Computed values

B substituting for Si at the metastable form of the coincidence interface of Si-terminated NiSi2(111) with N-terminated TiN(111), 1 solute per 0.88 nm², 7:12 surface unit cell match, twist angle 10.9°, TiN strain -2.8% and -2.8% by r2SCAN (remark: not checked against measurements; an idealized interface, with no sites tried inside the TiN; the clean interface may be only metastable; the fracture surfaces are metastable; the conductor would break within itself first) → free-surface segregation energy from a substitutional site in bulk NiSi2 (negative if bound), solute on the NiSi2 fracture surface -0.45 eV